Simulation summary

Within hybrid DFT (HSE06), Mo replacing Al (Mo_Al) in wurtzite AlN (charge -1, spin 2, about C1 symmetry, nucleus: Al with 4 N at 1.82 to 1.90 Å, 3.19 Å from the atom with the most spin) (remark: the isotropic part lacks core polarization) is found to have a ²⁷Al Fermi contact coupling A_iso of 6.96 MHz and a b(²⁷Al) = (A∥ − A_iso)/2 of -0.49 MHz. The etch step (*O)2SiF2 + H(g) → (*O)SiHF2 + *O• (H• breaking the Si-O back bond, from the Si side) on fluorine-terminated (0001) surface of α-quartz SiO2 (9.7 F atoms per nm²) (lateral cell size: 1.44 nm²) was studied in r2SCAN+rVV10 (remark: charges from the smooth valence density), where its AIM atomic charge of the reacting O at the TS geometry equals -1.07 e, its AIM atomic charge of the reacting Si at the TS geometry equals 3.15 e and its AIM atomic charge of the reacting H at the TS geometry equals -0.60 e.